DFT results

HSE12 predicts that orthorhombic CrFCl2 in Immm has a calculated band gap of 4.0 eV. B1WC gives orthorhombic Cs2PbTe2 in Ibam (+2.4% biaxial strain in the (001) plane) a calculated band gap of 2.3 eV. r²SCAN0 gives rhombohedral Ca6MoWO12 in R-3 (+2% uniaxial strain along [11-20]) a calculated band gap of 5.1 eV. HSE06 hybrid DFT predicts that tetragonal RuIrNi4Al2C in P4/mmm has a calculated band gap of 0.0 eV. r²SCAN+rVV10 predicts that trigonal Zr3S2Se2Te2 in P3m1 has a calculated band gap of 0.0 eV. M06-SX predicts that orthorhombic CaMn2O5 in Pmmn has a calculated band gap of 1.8 eV. HSE06 hybrid DFT predicts that orthorhombic Ru5Ir in Amm2 has a calculated band gap of 0.0 eV. HSE06 hybrid DFT predicts that rhombohedral SnC in R3m has a calculated band gap of 1.6 eV. HSEsol predicts that hexagonal Ga2Al3B3As8 in P-6m2 has a calculated band gap of 0.0 eV. OFR2 predicts that orthorhombic Cs2ZnCl3F2 in Amm2 has a calculated band gap of 0.0 eV. HSE06 hybrid DFT predicts that rhombohedral Zr2Ti2C3N in R-3m has a calculated band gap of 0.0 eV. GW (G0W0@r²SCAN) predicts that monoclinic Rb6H4ClF in C2/m (on the lattice of K6H4ClF) has a calculated band gap of 5.9 eV. DFT (PBEsol) predicts that monoclinic C13H11Br2N2Sb in Cm (+0.8% biaxial strain in the (001) plane) has a calculated band gap of 2.0 eV. r2SCAN meta-GGA gives trigonal IrCu4Ag in P3m1 (+2% uniaxial strain along [11-20]) a calculated band gap of 0.0 eV. LC-ωPBE predicts that monoclinic Li2HgSnS2Te2 in C2 (+5.4% shear strain between [010] and [001]) has a calculated band gap of 6.3 eV. r2SCAN meta-GGA gives monoclinic Ag4SnSiS2Te4 in Cm (+2.4% uniaxial strain along [010]) a calculated band gap of 0.3 eV.